Calculated properties

Bi₂InSbTe₆, isolated sheet | DFT-PBEsol | average electron effective mass: 0.32 m_e
LiScAs₂O₇ (C2, #5) | DFT-PBE | average electron effective mass: 0.59 m_e
moschelite (HgI), +0.75% uniaxial strain along [100] | LAK | average electron effective mass: 0.21 m_e
LiCu₃Al₄O₈ (C2, #5), -1.5% biaxial strain in the (010) plane, other dimensions held | DFT-PBEsol | average electron effective mass: 0.62 m_e
BaSr₂Ti₃O₉ (P3̄m1, #164), +1% biaxial strain in the (0001) plane | DFT-PBE | average electron effective mass: 0.59 m_e
LiAlSbNbO₆ (Pm, #6) | vdW-DF-cx | average electron effective mass: 1.71 m_e
Pb₂HfTiO₆ (P4/mmm, #123) | DFT-PBE (remark: doubtful) | average electron effective mass: 0.76 m_e
NiPS₃ (C2/m, #12) | DFT (LDA) (remark: doubtful: the gap is so narrow that the bands may be inverted) | average electron effective mass: 1.17 m_e
CdZnW₂O₈ (P2, #3), +1.2% uniaxial strain along [100] | DFT-PBEsol (remark: doubtful) | average electron effective mass: 1.86 m_e
InGaAl₂O₆ (Cm, #8), -2% uniaxial strain along [100] | DFT-PBE | average electron effective mass: 0.27 m_e
GeSnS₂Se₂, isolated sheet, +1.2% uniaxial strain along a shortest lattice vector | DFT (r2SCAN) | average electron effective mass: 0.34 m_e
Al₄AsP₃ (P4̄3m, #215) | PBE+D3(BJ) | average electron effective mass: 0.29 m_e
NaLiS2 (P-3m1) | PBEsol+D3(BJ) | average electron effective mass: 0.52 m_e
GaAl₃O₆ (R3, #146), +1% uniaxial strain along [0001] | PBE+D3(BJ) | average electron effective mass: 0.38 m_e
GaAlSb₂ (Ima2, #46) | DFT-PBE (remark: doubtful: the gap is so narrow that the bands may be inverted) | average electron effective mass: 0.02 m_e
Pb2BiTaO6 (I4/m) | DFT (LDA) | average electron effective mass: 0.38 m_e
Sr2ZrPbO6 (P4/mmm) | DFT-PBE | average electron effective mass: 0.30 m_e
ScSbSe₂Te (R3m, #160), +0.75% uniaxial strain along [1-100] | r2SCAN+rVV10 | average electron effective mass: 0.66 m_e
PbZnSeTe (R3m) | WC | average electron effective mass: 0.45 m_e
RbH₂PO₃Te (Cm, #8) | DFT (r2SCAN) | average electron effective mass: 0.74 m_e
InGa2Sb3 (R3) | mBJ | average electron effective mass: 0.04 m_e
α-NaOH (Cmcm, #63), +5.4% shear strain between [100] and [010] | DFT-PBE | average electron effective mass: 0.49 m_e
Mg₂LaTaO₆ (C2/m, #12) | DFT-PBE | average electron effective mass: 0.59 m_e
cubic CaTiO3 (Pm-3m) | revPBE | average electron effective mass: 0.59 m_e
Cs2Nb2I3Br3 (Amm2) | DFT-PBE | average electron effective mass: 1.61 m_e
delafossite-type CuTaN₂, -3% uniaxial strain along [1-100], other dimensions held | DFT-PBE (remark: doubtful) | average electron effective mass: 0.29 m_e
ScGaAl2N4 (Pm), +4.5% biaxial strain in the (010) plane, other dimensions held | DFT (r2SCAN) | average electron effective mass: 0.30 m_e
beta-Si₃N₄ | DFT-PBE | average electron effective mass: 0.50 m_e; vs measured: Si3N4 (amorphous): electron mass 0.5 m_e (film, approximate value)
In2Al4PAs5 (Cm) | PW91 | average electron effective mass: 0.09 m_e
TaSbO₅ (I4mm, #107) | DFT (LDA) | average electron effective mass: 0.91 m_e
Mo₂S₃Se, isolated sheet, +0.75% uniaxial strain along a shortest lattice vector | GFN1-xTB (tight binding) | average electron effective mass: 0.54 m_e
BiSbSTe₂ (R3m, #160), +2% biaxial strain in the (0001) plane | PBE+D3(BJ) | average electron effective mass: 0.17 m_e